Calculated properties

[r²SCAN+rVV10] C11H9F3N4O2 [#2]: average partial charge on carbon by Bader partitioning = 0.38 e, average partial charge on hydrogen by Bader partitioning = 0.18 e, average partial charge on oxygen by Bader partitioning = -0.52 e, average partial charge on nitrogen by Bader partitioning = -0.68 e, average partial charge on fluorine by Bader partitioning = -0.67 e
[DFT-r2SCAN] Y3IrPdAgIn3 [P-6]: optical absorption per unit volume of a small spherical particle in water between 400 and 700 nm = 16 μm²/μm³, optical absorption per unit volume of a small spherical particle in water between 700 and 1350 nm = 5.4 μm²/μm³